- rhombohedral Hf2RhAl3 in #166, neutral Al_Rh, 24-atom supercell, elemental reference states: GGA-PBEsol formation enthalpy 1.35 eV